Calculated properties

bare wurtzite ZnO(10-10), ordered monolayer of the amine C10H6F17N (R-NH2 → RNH2*, R = 1H,1H,2H,2H-perfluorodecyl), 2.98 molecules per nm², 1 per cell; rev-vdW-DF2 (remark: this kind of calculation missed its lab check; such tilts were far too large); polar angle of the tail axis measured from the substrate normal: 43 °
bare Ru(0001), ordered monolayer of the phosphonic acid C10H6F17O3P (R-PO(OH)2 → RPO3H* + ½ H2, R = 1H,1H,2H,2H-perfluorodecyl), 2.65 molecules per nm², 1 per cell; rev-vdW-DF2 (remark: this kind of calculation missed its lab check; such tilts were far too large); polar angle of the tail axis measured from the substrate normal: 50 °